Cu2TiO5 (C2/m)
functional: DFT (r2SCAN)
calculated bandgap energy: 0.6 eV